monoclinic ScInSe3 (space group P2_1/m) was studied in GGA-PBEsol, where its bulk modulus B equals 30 GPa.